Within MACE-MPA-0 (machine-learned potential), the (010) surface of MoMn in Cmmm (6.4 Å film) is found to have a surface energy γ of 2.55 J m⁻².
A (100) slab of CsCuO in Cmcm, #63 (8.9 Å thick film) was studied in MACE-MPA-0+D3(BJ) (machine-learned potential), where its surface energy γ equals 0.37 J m⁻².
Within PET-OMAD-S (machine-learned potential), the (100) surface of In3N2As in Imm2 (7.5 Å film) is found to have a surface energy γ of 0.80 J m⁻².
A (110) slab of B2 AlPt in Pm-3m, #221 (13.0 Å thick film) was studied in DFT (PBEsol), where its surface energy γ equals 1.18 J m⁻².
A (100) slab of rutile-type O2Si (6.3 Å thick film) was studied in non-SCC DFTB (tight binding), where its surface energy γ equals 0.87 J m⁻². In the lab, O2Si (phase not stated) shows a mean surface energy of 0.287 J/m² (surface free energy in vacuo).
A (101) slab of AgAu in P4/mmm, #123 (9.4 Å thick film) was studied in r2SCAN meta-GGA (remark: doubtful: it includes the strain energy of another functional's geometry), where its surface energy γ equals 0.88 J m⁻².
Within DFT (PBEsol), a (0001) slab of Al3Cu2 in P-3m1, #164 (10.0 Å thick film) is found to have a surface energy γ of 1.41 J m⁻².
The (110) surface of zinc-blende AlAs in F-43m (6.1 Å film) was studied in DFT (PBEsol) (remark: doubtful: it includes the strain energy of another functional's geometry), where its surface energy γ equals 0.85 J m⁻².